DFT results

With r2SCAN meta-GGA, we obtain for Sr2(OH)2ICl [P3m1, #156] a per-atom electron population of the occupied Cl(3p) states of 5.8 and an occupied Cl 3p band center relative to the valence band maximum of -2.89 eV. With r2SCAN+U+rVV10, we obtain for MnIn2Br6Cl2 [C2/m, #12] a per-atom electron population of the occupied Mn(3d) states of 5.2, an occupied Mn 3d band center relative to the valence band maximum of -3.07 eV, a per-atom electron population of the occupied In(5s) states of 0.9, an occupied In 5s band center relative to the valence band maximum of -6.25 eV, a per-atom electron population of the occupied In(5p) states of 1.4 and a per-atom electron population of the occupied Br(4p) states of 5.4. With r2SCAN+rVV10, we obtain for CoTaTe2 [P3m1] a per-atom electron population of the occupied Te(5p) states of 4.3 and an occupied Te 5p band center relative to the valence band maximum of -3.51 eV. Calculations on TiMnCoPt [F-43m] with r2SCAN meta-GGA yield a per-atom electron population of the occupied Ti(3d) states of 2.9, a centre of gravity of the occupied Ti 3d states with respect to the Fermi energy of -2.61 eV, a per-atom electron population of the occupied Mn(3d) states of 5.5, a centre of gravity of the occupied Mn 3d states with respect to the Fermi energy of -3.10 eV, a per-atom electron population of the occupied Co(3d) states of 7.8 and a centre of gravity of the occupied Co 3d states with respect to the Fermi energy of -2.42 eV.